First-principles data

rev-vdW-DF2//r2SCAN+rVV10 gives the reaction SiMe2(nOct)(NMe2) → SiMe2(nOct)* + NMe2* (SiMe2(nOct)(NMe2) = (dimethylamino)dimethyl(octyl)silane) on pristine Ru(0001) (slab cell with a surface area of 1.57 nm²) (remark: not checked against measurements) an energy change from isolated reactants to adsorbed products, surface annealed of -2.38 eV.
optB88-vdW//rev-vdW-DF2 gives the surface step HCOOH* + O* → HCOO* + OH* on an Mo(110) slab carrying 10.7 preadsorbed O atoms per nm² (lateral cell area: 1.12 nm²) (remark: not checked against measurements; the layer rearranges into a lower form than its reference; the layer has a lower arrangement that the search missed) an energy change of the surface reaction, each species adsorbed on its own of -0.60 eV.